Compound & Space group & System & Functional & Energy of formation [eV/atom] & observed \\
\hline
CsFe(CO3)2 & R-3 & - & r2SCANh & -1.70 & - \\
K2NaInBi2 & P-4m2, No. 115 & - & r2SCAN+rVV10 & -0.51 & - \\
CuW3Te2I3 & P-1, No. 2 & NSP calculation & r2SCAN+rVV10 & -0.05 & - \\
sodium orthosilicate & P-1, No. 2 & - & GGA-PBE & -2.07 & formation enthalpy -2083 kJ/mol (298 K) \\
Ca3FeO4 & R-3m, No. 166 & - & HSE & -2.61 & - \\
Fe3CuN & Pm-3m, No. 221 & - & GGA-PBE & -0.02 & - \\
Tb6Ni7Ga5 & Cm & - & GGA-PBE & -0.58 & - \\
KCuS & Pnma, No. 62 & - & GGA-PBE & -0.77 & - \\
KBeAsO4 & P6_3, No. 173 & - & r²SCAN & -2.09 & - \\
NaMg2AlS4 & Cm, No. 8 & - & r2SCAN+rVV10 & -1.50 & - \\
CoFeSe4 & P2_1/c, No. 14 & - & r2SCAN+rVV10 & -0.32 & - \\
distorted antiperovskite Ca3AsN & - & - & GGA-PBE & -1.09 & - \\
Be3Al2Si5C8 & R3m, No. 160 & - & LDA & -0.20 & - \\
BaIr2Ga2 & I4/mmm, No. 139 & - & r²SCAN & -0.58 & - \\
SrMnIrO6 & P312, No. 149 & - & r²SCAN & -1.80 & - \\
Co2WCl7 & Pm, No. 6 & - & r2SCAN+U & -1.05 & - \\